According to PET-MAD-S 1.6 (machine-learned potential), InBNSb [R3m] has a formation enthalpy of 0.01 eV per atom.
According to GFN1-xTB (tight binding), AlGaP2 [P-4m2] (-1% biaxial strain in the (001) plane) has an elastic strain energy of 1.441 meV atom⁻¹ and an average in-plane stress (σ_xx + σ_yy)/2 (tensile > 0) of -1.056 GPa.